DFT results

Crystal  Space group  Method  Remark  ΔE relative to the I4/m configuration [meV/atom]
tetragonal Sr₂ScNbO₆  No. 127  AM05  doubtful: it includes the strain energy of another functional's geometry  52.04
K2NaLaF6  P4/mbm  BLYP+D3  -  50.62